Calculated properties

transition-state theory on RPBE with r2SCAN+rVV10's prefactor run on a single Cu adatom at a close-packed step of Au(100) (remark: the same calculation in r2SCAN+rVV10 missed its lab check on barriers) finished: per-path rate constant for adatom hopping on the terrace at 25 °C = 17 s⁻¹, per-path rate constant for adatom hopping on the terrace at 100 °C = 3400 s⁻¹, per-path rate constant for adatom hopping on the terrace at 250 °C = 1.4e+06 s⁻¹, per-path rate constant for adatom hopping on the terrace at 400 °C = 3.8e+07 s⁻¹
transition-state theory on RPBE with PBEsol's prefactor run on single adatom of Bi at a step of type A (square microfacet) on Ti(0001) (remark: the same calculation in r2SCAN+rVV10 missed its lab check on barriers; only a scale, as the barrier is under 3 kT) finished: per-path rate constant for adatom hopping on the terrace at 25 °C = 2.7e+11 s⁻¹, per-path rate constant for adatom hopping on the terrace at 100 °C = 3.4e+11 s⁻¹, per-path rate constant for adatom hopping on the terrace at 250 °C = 4.4e+11 s⁻¹, per-path rate constant for adatom hopping on the terrace at 400 °C = 5.1e+11 s⁻¹
transition-state theory on RPBE with r2SCAN+rVV10's prefactor run on one adsorbed cobalt atom at a step with a triangular microfacet (B type) on the (0001) surface of osmium (remark: the same calculation in r2SCAN+rVV10 missed its lab check on barriers) finished: per-path rate constant for adatom hopping on the terrace at 25 °C = 2.1e+07 s⁻¹, per-path rate constant for adatom hopping on the terrace at 100 °C = 2.3e+08 s⁻¹, per-path rate constant for adatom hopping on the terrace at 250 °C = 3.5e+09 s⁻¹, per-path rate constant for adatom hopping on the terrace at 400 °C = 1.6e+10 s⁻¹
transition-state theory on r2SCAN+rVV10 run on single Sb adatom at a close-packed step of Ir(100) (remark: this method missed its lab check on barriers) finished: per-path rate constant for adatom hopping on the terrace at 25 °C = 8.3e-07 s⁻¹, per-path rate constant for adatom hopping on the terrace at 100 °C = 0.0043 s⁻¹, per-path rate constant for adatom hopping on the terrace at 250 °C = 73 s⁻¹, per-path rate constant for adatom hopping on the terrace at 400 °C = 16000 s⁻¹
transition-state theory on PBEsol with r2SCAN+rVV10's prefactor run on one adsorbed magnesium atom at a step with a triangular microfacet (B type) on the (111) surface of aluminum (remark: the same calculation in r2SCAN+rVV10 missed its lab check on barriers; only a scale, as the barrier is under 3 kT) finished: per-path rate constant for adatom hopping on the terrace at 25 °C = 3.5e+11 s⁻¹, per-path rate constant for adatom hopping on the terrace at 100 °C = 5.3e+11 s⁻¹, per-path rate constant for adatom hopping on the terrace at 250 °C = 8.4e+11 s⁻¹, per-path rate constant for adatom hopping on the terrace at 400 °C = 1.1e+12 s⁻¹
transition-state theory on PBEsol run on single adatom of Sb at a step of type A (square microfacet) on Pd(111) (remark: the same calculation in r2SCAN+rVV10 missed its lab check on barriers) finished: per-path rate constant for adatom hopping on the terrace at 25 °C = 2.4e+10 s⁻¹, per-path rate constant for adatom hopping on the terrace at 100 °C = 6.1e+10 s⁻¹
transition-state theory on r2SCAN+rVV10 with PBEsol's prefactor run on single adatom of Ta at a step of type A (square microfacet) on Pt(111) (remark: this method missed its lab check on barriers; the adatom is metastable, as it's lower once it enters or rearranges the surface; the slab's magnetism may be an artefact) finished: per-path rate constant for adatom hopping on the terrace at 25 °C = 2.2e+10 s⁻¹, per-path rate constant for adatom hopping on the terrace at 100 °C = 5.8e+10 s⁻¹
transition-state theory on r2SCAN+rVV10 run on single adatom of Ag at a step of type A (square microfacet) on Re(0001) (remark: this method missed its lab check on barriers; only a scale, as the barrier is under 3 kT) finished: per-path rate constant for adatom hopping on the terrace at 250 °C = 1.2e+11 s⁻¹, per-path rate constant for adatom hopping on the terrace at 400 °C = 2e+11 s⁻¹
transition-state theory on r2SCAN+rVV10 with PBEsol's prefactor run on single Ti adatom at a close-packed step of Rh(100) (remark: this method missed its lab check on barriers; the program warned about an electronic state; the slab's magnetism may be an artefact) finished: per-path rate constant for adatom hopping on the terrace at 25 °C = 0.59 s⁻¹, per-path rate constant for adatom hopping on the terrace at 100 °C = 210 s⁻¹, per-path rate constant for adatom hopping on the terrace at 250 °C = 160000 s⁻¹, per-path rate constant for adatom hopping on the terrace at 400 °C = 6.5e+06 s⁻¹